[revPBE] Hf2CN (space group P4/mmm): density of states within about 0.4 eV of the Fermi level = 0.226 states/eV per atom
[r2SCAN meta-GGA] HfTiGe2Si2 (space group F222), Zr incorporated on the Ti sublattice (Zr_Ti), 1 out of 6: density of states within about 0.4 eV of the Fermi level = 0.330 states/eV per atom
[DFT (PBEsol)] Ta2WRu (space group P4/mmm), Ti incorporated on the Ta sublattice (Ti_Ta), 1 out of 16: density of states within about 0.4 eV of the Fermi level = 0.528 states/eV per atom
[DFT (PBE)] Zr2CSi (space group Pmc21): density of states within about 0.4 eV of the Fermi level = 0.306 states/eV per atom
[r2SCAN+D3(BJ)-ATM] TiMo (space group Cmmm): density of states within about 0.4 eV of the Fermi level = 1.092 states/eV per atom
[r2SCAN meta-GGA] NiIr3 (space group Pm-3m): density of states within about 0.4 eV of the Fermi level = 0.975 states/eV per atom, spin polarisation near the Fermi level = -10.09 %, largest spin moment on one atom = 0.945 μB
[DFT (PBEsol)] WP (space group I41md): density of states within about 0.4 eV of the Fermi level = 0.493 states/eV per atom
[rSCAN] C2As2Te (space group P-3m1): density of states within about 0.4 eV of the Fermi level = 0.225 states/eV per atom
[BLYP] CuPt-ordered Ga2AsSb (space group R3m), Si substituting for As, 1 in 7: density of states within about 0.4 eV of the Fermi level = 0.134 states/eV per atom
[DFT (PBE)] KLiTi4O8 (space group F-43m): density of states within about 0.4 eV of the Fermi level = 0.372 states/eV per atom
[DFT (PBEsol)] Fe3Co2Ni (space group P4/mmm): density of states within about 0.4 eV of the Fermi level = 1.052 states/eV per atom, spin polarisation near the Fermi level = -69.94 %, largest spin moment on one atom = 2.705 μB
[PBE+D3(BJ)] Pt2SSe3 (space group P3m1), Cl substituting for Se (site 1 of 6), 1 in 18: density of states within about 0.4 eV of the Fermi level = 0.271 states/eV per atom
[DFT (PBEsol)] Pt5Rh3 (space group I4/mmm), neutral Pt vacancy (V_Pt) (next to 8 Pt and 4 Rh), 32-atom host supercell: density of states within about 0.4 eV of the Fermi level = 1.527 states/eV per atom
[r2SCAN+rVV10] W2Mo (space group I4/mmm), Fe substituting for W, 1 in 18: density of states within about 0.4 eV of the Fermi level = 0.652 states/eV per atom
[DFT (PBE)] fluorite-type CoSi2 (space group Fm-3m), neutral antisite Si on the Co sublattice (Si_Co), 24-atom host supercell: density of states within about 0.4 eV of the Fermi level = 0.264 states/eV per atom
[DFT (PBEsol)] Hf2TiN3 (space group Immm): density of states within about 0.4 eV of the Fermi level = 0.378 states/eV per atom